Calculated properties

r2SCAN predicts that Mg3S2Se [Immm] has a frequency of the lowest Γ-point optical mode (negative values denote imaginary frequencies) of 125.9 cm⁻¹, an ε∞ (isotropic average) of 5.178 and a n∞ (orientational average) of 2.276.